Calculated properties

NbMoGe [#62] was studied in r2SCAN, where its λ_dip (reflectance) equals 420 nm and its reflectance at the dip minimum equals 49 %.
Within r2SCAN, RuRh2Pd [#166] is found to have a λ_dip (reflectance) of 400 nm and a reflectance at the dip minimum of 74 %.
Within r2SCAN, Ti3Ni2Rh [#10] is found to have a λ_dip (reflectance) of 530 nm and a reflectance at the dip minimum of 45 %.
Within r2SCAN, Zr3Rh2AuAl3 [P-62m] is found to have a λ_dip (reflectance) of 600 nm and a reflectance at the dip minimum of 54 %.
Within r2SCAN, Zr2Pd4GaAl [#164] is found to have a λ_dip (reflectance) of 700 nm and a reflectance at the dip minimum of 31 %.
YMgNiCu [#216] was studied in r2SCAN, where its λ_dip (reflectance) equals 410 nm and its reflectance at the dip minimum equals 29 %.
Within r2SCAN, Ba5Pd2Au [I4/mcm] is found to have a λ_dip (reflectance) of 410 nm and a reflectance at the dip minimum of 34 %.
Within r2SCAN, CrMnIr6 [#123] is found to have a λ_dip (reflectance) of 690 nm and a reflectance at the dip minimum of 60 %.
Within r2SCAN, Hf4SiN3 [#194] is found to have a λ_dip (reflectance) of 500 nm and a reflectance at the dip minimum of 65 %.
Within r2SCAN, Y2Pt2Al [#71] is found to have a λ_dip (reflectance) of 400 nm and a reflectance at the dip minimum of 30 %.
Within r2SCAN, CaScRh4 [#216] is found to have a λ_dip (reflectance) of 520 nm and a reflectance at the dip minimum of 64 %.
Within r2SCAN, SrAg2Sn2 [#139] is found to have a λ_dip (reflectance) of 690 nm and a reflectance at the dip minimum of 35 %.
Within r2SCAN+rVV10, La4SiAsTe2 [#10] is found to have a λ_dip (reflectance) of 630 nm and a reflectance at the dip minimum of 27 %.
Within r2SCAN, AuRh2S4 [#227] is found to have a λ_dip (reflectance) of 610 nm and a reflectance at the dip minimum of 40 %.
K2Cu2MgSe4 [C2/m] was studied in r2SCAN, where its λ_dip (reflectance) equals 680 nm and its reflectance at the dip minimum equals 4 %.
Within r2SCAN, CuZn4 [#8] is found to have a λ_dip (reflectance) of 520 nm and a reflectance at the dip minimum of 59 %.
Within r2SCAN, Sr3Rh4Ge4 [I-43m] is found to have a λ_dip (reflectance) of 550 nm and a reflectance at the dip minimum of 41 %.
Ba4InNb3O12 [#229] was studied in r2SCAN, where its λ_dip (reflectance) equals 740 nm and its reflectance at the dip minimum equals 3 %.
ScNiCuGa [#216] was studied in r2SCAN, where its λ_dip (reflectance) equals 400 nm and its reflectance at the dip minimum equals 34 %.
TiAgAuZn [F-43m] was studied in r2SCAN, where its λ_dip (reflectance) equals 390 nm and its reflectance at the dip minimum equals 34 %.
Within r2SCAN, DyCuSi [#194] is found to have a λ_dip (reflectance) of 460 nm and a reflectance at the dip minimum of 30 %.
Within r2SCAN, NbIr [Pmma] is found to have a λ_dip (reflectance) of 670 nm and a reflectance at the dip minimum of 54 %.
CaY2In3 [#123] was studied in r2SCAN, where its λ_dip (reflectance) equals 720 nm and its reflectance at the dip minimum equals 56 %.
Within r2SCAN, Mg3Zr2 [#166] is found to have a λ_dip (reflectance) of 460 nm and a reflectance at the dip minimum of 64 %.